Simulation summary

When CH3 adsorbed on Co/Si-terminated CoSi(100) precovered with 8.5 Cl per nm² (1.17 nm² cell) is calculated with rev-vdW-DF2 (remark: the surface itself rearranges), the minimum adsorbate–surface C–Si distance is 1.90 Å and the largest C-H bond length inside the adsorbate is 1.10 Å.
We ran rev-vdW-DF2 on adsorbed CH₂CCH₂ on the Ni-terminated δ-phase Ni₂Si(100) slab (lattice parameters b < a < c) with a preadsorbed Si coverage of 7.6 nm⁻² (supercell area of 1.05 nm²) and found that its minimum adsorbate–surface C–Si distance is 1.90 Å, its minimum adsorbate–surface C–Ni distance is 2.06 Å, its largest C-H bond length inside the adsorbate is 1.10 Å and its maximum C-C bond length within the adsorbate is 1.51 Å.
We ran rev-vdW-DF2 on CH₂CH(CH₂)NC(CH₂)NC(CH₂)CH₂ on (010)-oriented NiSi with a mixed Ni/Si terminating layer (crystal axes chosen so that b < a < c) and found that its minimum adsorbate–surface C–Si distance is 1.92 Å, its minimum adsorbate–surface C–Ni distance is 2.02 Å, its minimum adsorbate–surface N–Si distance is 1.80 Å, its maximum C-C bond length within the adsorbate is 1.54 Å and its largest C-N bond length inside the adsorbate is 1.49 Å.